## baddeleyite (ZrO$_{2}$), defect pair of a substitutional Ga impurity at the Zr site and a substitutional Cl impurity at the O site, charge -1, spin 1/2, on the O site with 3 Zr at a mean 2.09 Å, about C1 symmetry, nucleus: Zr with 7 O at 2.07 to 2.27 Å, 3.18 Å from the atom with the most spin
r²SCAN on HSE06 geometries results
remark: not checked against measurements; this charge is never the stable one
C$_{Q}$(⁹¹Zr): -11.6 MHz

## the gas-phase protolysis Zr(OH)3Cl + H2O → Zr(OH)4 + HCl
transition-state theory with Eckart tunneling on PBE0-D3(BJ)//ωB97X-D3(BJ) results
remark: the same calculation in ωB97M-V missed its lab check on rates
log10(k$_{∞}$/cm³ molecule⁻¹ s⁻¹) at 100 °C: -16.3
log10(k$_{∞}$/cm³ molecule⁻¹ s⁻¹) at 200 °C: -15.6
log10(k$_{∞}$/cm³ molecule⁻¹ s⁻¹) at 300 °C: -15.2
log10(k$_{∞}$/cm³ molecule⁻¹ s⁻¹) at 400 °C: -14.8